compound  symmetry  system  functional  remark  result
Pd4Ag (010)  No. 71  7.8 Å thin film  HISS  -  computed band-gap energy 0.00 eV
MoAl5  No. 182  Mn_Al (site 1 of 3), 1/30 substitution  HSEsol  doubtful: the cell isn't fully relaxed  electronic density of states near the Fermi level (within about 0.4 eV) 0.171 states/eV per atom; spin polarization around the Fermi energy 5.93 %; total spin moment per cell 4.828 Bohr magnetons; largest atomic spin magnetic moment 4.111 Bohr magnetons
LaPSe  No. 62  neutral V_P, 24 atoms per supercell  r2SCAN  -  largest atomic shift in the host crystal 0.216 Å
SnGe4Si  No. 8  -  PBEsol+D3  doubtful: it includes the strain energy of another functional's geometry  formation energy from the elements 0.04 eV atom⁻¹
MnZnFe4O8  F-43m  Pt substituting for Fe, 1 in 8  r2SCAN+rVV10  -  total spin moment per cell 44 Bohr magnetons; largest atomic spin magnetic moment 4.235 Bohr magnetons
In2VO5  Cmcm  (010) surface, 10.7 Å film  r2SCAN  -  surface energy γ 1.02 J/m²
W3Co2Al3  No. 189  -  HSE06  -  electronic density of states near the Fermi level (within about 0.4 eV) 0.506 states/eV per atom
MgLaCuGa  F-43m  neutral Ga-on-Mg antisite, 32-atom cell, from the pure elements  LDA  doubtful: it includes the strain energy of another functional's geometry  formation energy E_f 0.31 eV
K3NbO2Se2  No. 42  -  LDA  doubtful: it includes the strain energy of another functional's geometry  formation energy from the elements -1.78 eV atom⁻¹
SrPdZnGa2  No. 119  -  PBEsol  -  lowest Γ-point phonon frequency excluding acoustic modes (imaginary reported as negative) 40.28 cm^-1
InGa3AlP5 (100)  No. 44  3.9 Å thin film  PBEsol  -  surface energy γ 0.69 J/m²
Sn4PSe3 (100)  No. 139  8.7 Å thin film  HSE06  -  computed band-gap energy 0.00 eV